Calculated properties

bare α-Al2O3(0001), C atom (in C4H12NSi; bonded to 3 H and N; one of 2 alike) of the adsorbed product of the step SiMe2(NMe2)2 → SiMe2(NMe2)* + NMe2*, coverage 0.73 per nm² by PBEsol ΔSCF on r²SCAN+rVV10 geometries (remark: not checked against measurements; the product may have lower forms) -> C 1s BE shift referenced to C attached to 3 H and one N in BDMADMS vapor -0.37 eV
(101) face of alpha-cristobalite SiO₂ with 2.4 O-bound trimethylsilyl groups and 2.4 OH groups per square nanometre, C atom (in a molecule with no bond to the surface; bonded to 3 H and O; C-O 1.39 Å; one of 3 alike) of intact adsorbed Hf(OMe)4, surface coverage 0.61 nm⁻² by r²SCAN ΔSCF on r²SCAN+rVV10 geometries (remark: not checked against measurements; one of several forms of this termination) -> binding-energy shift of the C 1s photoemission line relative to C attached to 3 H and one O in gaseous tetramethoxyhafnium -0.45 eV, initial-state part of the C 1s shift (relative to C bonded to 3 H and O in gaseous Hf(OMe)4) 0.26 eV, final-state (screening) part of the C 1s shift (relative to C bonded to 3 H and O in gaseous Hf(OMe)4) -0.71 eV
hydroxylated monoclinic HfO2(-111), with 2.3 terminal OH, 2.3 bridging OH and 2.3 H2O per nm², C atom (bonded to 3 H and Si; one of 3 alike) of intact adsorbed SiMe3Cl, coverage 0.76 per nm² by HSE06 ΔSCF on r²SCAN+rVV10 geometries (remark: not checked against measurements) -> C 1s XPS chemical shift vs. C bonded to 3 H and one Si in gas-phase TMCS -0.39 eV